Simulation summary

r2SCAN+rVV10 predicts that the rubidium arsenide RbAs (space group P2₁2₁2₁) has a magnetic moment per atom of 0.00 Bohr magnetons per atom.
r2SCAN+rVV10 gives the Th-Mn-Sn compound ThMn₆Sn₆ (space group P6/mmm) a magnetic moment per atom of 0.00 Bohr magnetons per atom.